Compound, Space group, Functional, Result
Mn4GeSiC2, P-6m2, r²SCAN, field gradient Vzz (C) 0.49 ×10²¹ V/m²; field gradient's asymmetry (C) 0.00
potassium magnesium neptunium telluride KMgNpTe₃, P2₁/m, r2SCAN+rVV10 shifted to the HSE06 gap, refractive index at long wavelengths 2.41; electronic permittivity 5.79; refractive index at 589 nm 2.79; birefringence at long wavelengths 0.175; birefringence at 589 nm 0.408; onset of direct absorption at 1 per μm 2.11 eV
YMg3Pd12, P4/mmm, r²SCAN, calculated band gap 0.00 eV
intermetallic Hf₂Pt₃, Cmcm, r²SCAN, volume 17.6 Å³/atom